Computed values

4H-SiC (P63mc), Zn on C's site, 4H polytype, hexagonal (h) C site, neutral, 2 unpaired electrons, 1e20 defects/cm³, averaged over directions / HSE06 (partly with r2SCAN force constants) + T-matrix and Boltzmann transport (remark: the same calculation in r2SCAN missed its lab check; leaves out scattering by the defect's spin or reorientation; may not be converged in the phonon mesh; from a small supercell, whose images affect the defect strongly) / LTC at 300 K with a 20 nm boundary MFP 22.2 W/mK / LTC at 300 K with a 100 nm boundary MFP 41.3 W/mK / LTC at 300 K with a 1000 nm boundary MFP 63.3 W/mK